V3Mn6Al2Ga (Immm)
functional: r2SCAN meta-GGA
remark: doubtful
formation enthalpy: -0.36 eV/atom

Ta4Se3S5 (P3m1)
functional: rVV10
formation enthalpy: -0.98 eV/atom

MgZn<sub>2</sub>CdS<sub>2</sub>Se<sub>2</sub> (#6)
functional: HSE06 hybrid DFT
formation enthalpy: -1.00 eV/atom

Ni<sub>4</sub>AgAl<sub>5</sub> (#123)
functional: GGA-PBEsol
formation enthalpy: -0.56 eV/atom

In<sub>3</sub>AlSb<sub>3</sub>As (#25)
functional: PET-OMat-S (machine-learned potential)
formation enthalpy: -0.14 eV/atom

IrNiCu (#107)
functional: GGA-PBEsol
formation enthalpy: 0.11 eV/atom

Mg<sub>6</sub>IrPd<sub>2</sub> (#164)
functional: HSE06 hybrid DFT
formation enthalpy: -0.48 eV/atom

Hf2ZrPt3Zn3 (Amm2)
functional: GGA-PBEsol
formation enthalpy: -0.81 eV/atom